DFT results

We ran r2SCAN on BaSr₂Mg [C2/m] and found that its a-axis lattice constant is 8.585 Å, its b-axis lattice constant is 8.585 Å and its c lattice constant is 11.51 Å.

We ran HSE06 on Mg2Zn3SSe4 [Cm] and found that its a-axis lattice constant is 21.07 Å, its b-axis lattice constant is 4.062 Å, its c lattice constant is 5.756 Å, its density ρ is 4.151 g/cm^3, its mean nearest-neighbour distance is 2.446 Å and its β (conventional cell) is 105.8 °.